formula	system	theory	remark	log10 of the reverse rate constant in s⁻¹ at 300 °C, per site at unit coverages
reaction cyclo[C(CCH)CCHCHCHCH]* → cyclo[C(C)CCHCHCHCH]* + CH* on Mo(110) precovered with 10.7 O per nm²	slab cell with a surface area of 1.12 nm²	harmonic transition-state theory on optB88-vdW//rev-vdW-DF2	the same calculation in rev-vdW-DF2 missed its lab check on clean surfaces' barriers; the layer has a lower arrangement that the search missed; the barrier may be too high, as the path starts above the reactants' lowest state; the layer rearranges into a higher form than its reference, and a lower one may exist	-0.2